Simulation summary

Within GW (G0W0@r2SCAN), a neutral P vacancy (site 2 of 2) in Al5P3As2 in C2 (30-atom cell) is found to have a calculated widest band gap in the vicinity of the Fermi level of 0.827 eV and a calculated HOMO-LUMO energy gap ΔEHL of 0.728 eV.

Within HSE06, CdPbS2 in P1, No. 1 is found to have a calculated widest band gap in the vicinity of the Fermi level of 1.606 eV and a calculated HOMO-LUMO energy gap ΔEHL of 1.606 eV.

The neutral yttrium vacancy (V_Y) (site 1 of 2) in ScYN2 in C2/m, No. 12 (32-atom cell) was studied in PBEsol, where its calculated widest band gap in the vicinity of the Fermi level equals 0.611 eV and its calculated HOMO-LUMO energy gap ΔEHL equals 0.000 eV.

Within r2SCAN+D3(BJ), the neutral bromine vacancy (V_Br) (next to 1 Cu) in ZrCuBr6 in C2, No. 5 (32-atom cell) is found to have a calculated widest band gap in the vicinity of the Fermi level of 1.765 eV and a calculated HOMO-LUMO energy gap ΔEHL of 0.051 eV.

Within HSE06, substitutional zinc on the aluminum site (Zn_Al) (site 3 of 5) in Al5Ga2InP8 in Pm, No. 6 (1 in 10) is found to have a calculated widest band gap in the vicinity of the Fermi level of 1.978 eV and a calculated HOMO-LUMO energy gap ΔEHL of 0.000 eV.

Within HSE06, a neutral In vacancy (site 1 of 2) in Sc3In2Al3N8 in P3m1 (48-atom cell) is found to have a calculated widest band gap in the vicinity of the Fermi level of 1.097 eV, a calculated HOMO-LUMO energy gap ΔEHL of 0.607 eV, a total magnetic moment per cell of 3 μB and a largest local magnetic moment (spin contribution) of 0.601 μB.

Al2SSe2 in I41md, No. 109 was studied in HSE12, where its calculated widest band gap in the vicinity of the Fermi level equals 3.890 eV and its calculated HOMO-LUMO energy gap ΔEHL equals 3.890 eV.

AlB2As3 in I-4m2, No. 119 was studied in MS0, where its calculated widest band gap in the vicinity of the Fermi level equals 1.188 eV and its calculated HOMO-LUMO energy gap ΔEHL equals 1.188 eV.

A neutral gallium-on-indium antisite (Ga_In) in Al5Ga2InN8 in P3m1, No. 156 (64-atom cell) was studied in r2SCAN+D4, where its calculated widest band gap in the vicinity of the Fermi level equals 2.287 eV and its calculated HOMO-LUMO energy gap ΔEHL equals 2.287 eV.

Within r2SCAN, In2Sr3As4 in C2/m, No. 12 is found to have a calculated widest band gap in the vicinity of the Fermi level of 0.500 eV and a calculated HOMO-LUMO energy gap ΔEHL of 0.500 eV.

Within WC, substitutional sodium on the hafnium site (Na_Hf) in Th3P4-type Hf3N4 (1 in 12) is found to have a calculated widest band gap in the vicinity of the Fermi level of 1.311 eV and a calculated HOMO-LUMO energy gap ΔEHL of 0.000 eV. As measured, undoped Hf3N4 (cubic Th3P4 type, I-43d) has a band gap of 1.8 eV (nearly direct; spectroscopy combined with theory, soft X-ray spectroscopy).

Within N12-SX, substitutional titanium on the scandium site (Ti_Sc) in a sheet of ScI3 (1 in 8) is found to have a calculated widest band gap in the vicinity of the Fermi level of 2.507 eV, a calculated HOMO-LUMO energy gap ΔEHL of 2.507 eV, a total magnetic moment per cell of 1 μB and a largest local magnetic moment (spin contribution) of 0.872 μB.